stack of two oppositely oriented HfSe2 monolayers halfway between the AbC AcB and AbC BaC arrangements, under a normal load of 4 GPa, stacking sequence read from the bottom, uppercase = anion by HSE06-D3(BJ) on r2SCAN+rVV10 geometries (remark: not checked against measurements; sensitive to the layer spacing, which this method didn't relax) => energy (enthalpy) change on going from AbC AcB to this stacking 46.04 meV per unit cell
dissociative attachment of a free electron to AsCl3 (gas phase, products AsCl2⁻ and Cl) by CCSD(T)//ωB97X-D3(BJ) (remark: not checked against measurements; a ground state's spin is unsure) => 0 K thermochemical limit for the reaction 1.33 eV
dissociative attachment of a free electron to IrH2Cl (gas phase, products IrHCl⁻ and H) by CCSD(T)//ωB97X-D3(BJ) (remark: not checked against measurements; includes a large, rough spin-orbit shift) => 0 K thermochemical limit for the reaction 0.44 eV
pair of nitrogen atoms replacing neighboring sulfur atoms on opposite faces of a free-standing 2H-phase WS2 monolayer by HSE06 (remark: not checked against measurements) => E_f (q = 0) relative to N2 gas and α-S 3.85 eV
amorphous In-Ga-Zn oxide (In:Ga:Zn = 1:3:2), Ga atom (bonded to 4 O; 3.85 Å from the defect) at an O vacancy (charge 0; the missing O was bonded to 1 In and 2 Ga; nearest metals Ga at 1.5 Å, Ga at 1.6 Å, In at 2.7 Å, Zn at 3.3 Å and In at 3.5 Å) by r²SCAN (remark: such values missed their lab check; a learned potential made the glass) => ⁷¹Ga QCC (C_Q) -16.2 MHz, η (EFG) 0.56
tetragonal barium titanium oxide, germanium substitutional on barium by HSE06 (remark: the perfect host is probably unstable at 0 K) => nearest-neighbour distance d_NN of Ge (neighbour: O), charge +2 1.79 Å, germanium displacement from the lattice site in the +2 charge state 1.40 Å, nearest-neighbour distance d_NN of Ge (neighbour: O), charge +1 1.91 Å, germanium displacement from the lattice site in the +1 charge state 1.09 Å, nearest-neighbour distance d_NN of Ge (neighbour: O), charge 0 1.95 Å, germanium displacement from the lattice site in the 0 charge state 0.82 Å
PH2 + I⁺ + 2e⁻ channel in the electron ionization of gas-phase PH2I by PBE0-D3(BJ)//ωB97X-D3(BJ) (remark: not checked against measurements) => 0 K thermochemical limit for the reaction 12.54 eV
a 3-atom Sn cluster on α-cristobalite SiO2(101) with 4.9 F per nm², lowest form found, unreacted with the surface by PBEsol (remark: the same calculation in r2SCAN+rVV10 missed its lab check) => cluster binding energy per atom vs. separated adatoms on the surface (positive = bound) 1.92 eV, energy cost of splitting off one atom as an isolated adatom 3.14 eV